formula	space group	theory	result
Sr(VO)2(PO4)2·4H2O	#9	r2SCAN+U	stiffness coefficient c11 158 GPa; stiffness coefficient c12 76.8 GPa; stiffness coefficient c13 41.2 GPa; stiffness coefficient c22 157 GPa; stiffness coefficient c23 42.1 GPa; stiffness coefficient c33 109 GPa
intermetallic Ta5W4Cr	#123	DFT-r2SCAN	real relative permittivity (n² − k²) at 633 nm -1.5; absorptive part ε_2 of the complex permittivity for 633 nm light 16
lanthanum copper phosphide La2Cu6P3	#189	DFT-r2SCAN	formation energy -0.66 eV/atom
potassium beryllium gallium arsenide KBeGaAs2	#12	DFT-HSE06	theoretical electronic band gap 1.49 eV
Hf2NiP2	P63/mmc	DFT-r2SCAN	ħω_p (intraband, unscreened) 2.61 eV; unscreened plasma energy (minimum over polarisation directions) 2.48 eV; lowest plasmon frequency 19.78 eV; solar absorptance of an opaque sample 45 %; luminous transmittance of a 10 nm thick film 21 %; hyperbolic bandwidth 0.00 eV
potassium tin chloride KSnCl3	#62	r2SCAN+rVV10	hull distance 2 meV per atom; cohesive energy 3.33 eV/atom; density ρ 3.19 g cm⁻³; spin-orbit-corrected formation energy per atom -1.662 eV/atom
sodium vanadium sulfide Na4VS4	#121	r2SCAN+rVV10	theoretical direct band gap 0.50 eV
hafnium molybdenum germanide HfMoGe	#62	DFT-r2SCAN	magnitude of C_Q(Mo) 3.53 MHz; highest-frequency Mo NQR line 0.992 MHz; electric field gradient V_zz at Ge -3.65 ×10²¹ V/m²; germanium electric field gradient (EFG) asymmetry parameter 0.04; magnitude of C_Q(Ge) 17.3 MHz; highest-frequency Ge NQR line 2.88 MHz
AgSbF6	#225	DFT-r2SCAN	Pugh ratio (K/G) 5.20; v_l 3.32 km s⁻¹; sound velocity v_T (shear mode) 1.30 km s⁻¹; mean sound velocity v_m 1.47 km s⁻¹; Debye temperature T_D 161 K; amorphous limit of the lattice thermal conductivity 0.45 W m-1 K-1
cobalt tin germanide Co3SnGe2	#191	DFT-r2SCAN	theoretical electronic band gap E_g with SOC included 0.00 eV
terbium nickel silicide Tb2Ni3Si5	#72	DFT-r2SCAN	mean atomic volume 14.9 Å³ per atom
HfZr2Co2Pd2As4	Pm	DFT-r2SCAN	4d-projected electron count per Pd site in the occupied bands 9.2; centroid of the occupied Pd 4d PDOS (E_F = 0) -3.57 eV; 4s-projected electron count per As site in the occupied bands 1.5; centroid of the occupied As 4s PDOS (E_F = 0) -12.14 eV; 4p-projected electron count per As site in the occupied bands 3.7; centroid of the occupied As 4p PDOS (E_F = 0) -4.28 eV